Computed values

With DFT-PBEsol, we obtain for a single Cu adatom on Hf(0001) a closest Hf separation at the diffusion saddle point (lowest-barrier hop) of 2.55 Å, a transition-state height above the clean surface's topmost atom, for the lowest-barrier hop of 1.89 Å and an abs(ms) of the adatom from Hirshfeld partitioning, saddle point of the lowest-barrier hop of 0.00 μ_B.